Calculated properties

HgIn2PbI3Cl (P1), P1 order with 40% unlike pairs by WC -> calculated band gap 1.11 eV
Ga5InP4Sb2 (Pmm2, orthorhombic) by LDA -> calculated band gap 0.18 eV
ordered Hf0.2Zr0.8N (I4/mmm, tetragonal), (001) biaxial strain, ε = +2.4% by PBEsol -> calculated band gap 0.00 eV
ordered Ba0.5Sr1.5CeO3 (C2, monoclinic) by PBEsol -> calculated band gap 0.00 eV
YMnPdGe2 (I-4m2, tetragonal) by LDA -> calculated band gap 0.00 eV
Cu3Co2PtNi2 (Fmmm, orthorhombic) by PBEsol -> calculated band gap 0.00 eV
AuCu2GaS4 (I-42m, tetragonal), +2% (001) biaxial strain, out-of-plane dimension fixed by PBEsol -> calculated band gap 0.00 eV
cinnabar-type HgSe, under +3.6% shear between [11-20] and [1-100] by DD-r2SCANH -> calculated band gap 1.41 eV [measured: unstrained HgSe (F-43m): band gap 0.0 eV (zero-gap material)]
Hf3Cu2AgS8 (R-3m, rhombohedral) by LDA -> calculated band gap 0.00 eV
C5FeO5 (C2/c), at 2 GPa by HSE06+D3 -> calculated band gap 4.77 eV
LiTiPt6 (P4/mmm, tetragonal) by PBEsol -> calculated band gap 0.00 eV
TiNiAl6 (C2/m, monoclinic) by LDA -> calculated band gap 0.00 eV